crystal & symmetry & case & method & result \\
\hline
Sc$_{2}$CO & R$\bar{3}$m & - & r2SCAN & unit cell dimension a 3.243 Å; unit-cell edge length c 15.88 Å; crystal density 4.061 g/cc; average distance from each atom to its closest neighbor 2.277 Å; shortest interatomic distance d$_{min}$ 2.260 Å \\
SrB$_{4}$S$_{7}$ & Pmn2$_{1}$ & point defect $\mathrm{As_{S}}$ (site 4 of 4), 7.14% As doping & PBEsol & unit cell dimension a 13.16 Å; b-axis lattice constant 5.482 Å; unit-cell edge length c 5.260 Å; mean dopant-site bond length (CN = 2) 2.086 Å; atomic volume change ΔΩ/Ω$_{0}$ 1.174 % \\
CaTa2O6 & P42/mnm & - & PBE & unit cell dimension a 4.914 Å; unit-cell edge length c 9.632 Å; crystal density 7.112 g/cc; average distance from each atom to its closest neighbor 2.036 Å; shortest interatomic distance d$_{min}$ 2.005 Å \\
InGaS2 & P-3m1 & - & PBE+D3(BJ) & unit cell dimension a 3.728 Å; unit-cell edge length c 15.85 Å; crystal density 4.329 g/cc; average distance from each atom to its closest neighbor 2.445 Å; avg. interlayer spacing 7.923 Å \\
In$_{4}$CdMgO$_{8}$ & F$\bar{4}$3m & point defect $\mathrm{F_{O}}$ (next to 3 In and 1 Mg), 6.25% F doping & PBEsol & unit cell dimension a 9.148 Å; mean dopant-site bond length (CN = 4) 2.369 Å; atomic volume change ΔΩ/Ω$_{0}$ 1.960 % \\
ZrHf$_{2}$C$_{2}$N & P3m1 & point defect $\mathrm{Sn_{Hf}}$ (next to 6 C), 5.56% Sn doping, +2.4% biaxial strain in the (0001) plane & PBE & unit cell dimension a 3.356 Å; unit-cell edge length c 7.931 Å; mean dopant-site bond length (CN = 6) 2.396 Å; atomic volume change ΔΩ/Ω$_{0}$ 0.029 % \\
Al$_{3}$Ga$_{4}$Sb$_{7}$ & R3m & - & r2SCAN & unit cell dimension a 4.353 Å; unit-cell edge length c 74.52 Å \\
CuYAsP & P4/nmm & point defect $\mathrm{Hf_{Y}}$, 1/8 substitution & r2SCAN & unit cell dimension a 3.801 Å; unit-cell edge length c 9.672 Å; mean dopant-site bond length (CN = 12) 2.956 Å; atomic volume change ΔΩ/Ω$_{0}$ -1.679 % \\
NbVAs$_{2}$Cl$_{2}$ & P2/m & - & PBEsol & unit cell dimension a 5.908 Å; b-axis lattice constant 3.267 Å; unit-cell edge length c 6.481 Å \\
ZrWCB & R3m & - & PBE & unit cell dimension a 3.226 Å; unit-cell edge length c 16.06 Å \\
Zr$_{2}$HfN$_{3}$ & P$\bar{3}$m1 & - & PBE & unit cell dimension a 3.178 Å; unit-cell edge length c 16.45 Å \\
CdS & R3m & point defect $\mathrm{Cu_{Cd}}$, -0.75% biaxial strain in the (111) plane, 1/16 doping & PBEsol & unit cell dimension a 4.094 Å; unit-cell edge length c 9.988 Å; mean dopant-site bond length (CN = 4) 2.286 Å; atomic volume change ΔΩ/Ω$_{0}$ -1.532 % \\